Computed values

When an antiparallel PtSe$_{2}$/HfS$_{2}$ heterobilayer with AbC AcB stacking (PtSe$_{2}$ on top) (bottom-up stacking notation, uppercase anions, strained into a commensurate 1×1 cell) is calculated with rev-vdW-DF2 (remark: not checked against measurements; sensitive to the choice of valence shells), the interlayer spacing between the facing atomic planes is 3.024 Å.

When an AbBcA BaCcB-stacked α-In$_{2}$Se$_{3}$ bilayer with the fourfold-coordinated sides facing outward (out-of-plane pressure of 2 GPa, stacking labeled bottom to top, anions in uppercase) is calculated with LDA (remark: not checked against measurements; a layer's own planes slip at some shifts, so it may keep its form only by symmetry), the interlayer spacing between the facing atomic planes is 2.552 Å, the electrostatic potential step (vacuum above minus below) is 59.8 mV, the interlayer shear mode of rigid layers is 19.0 cm-1, the interlayer breathing mode of rigid layers is 33.4 cm-1 and the mean electrostatic potential at the upper layer's atoms minus the lower's is 60.5 mV.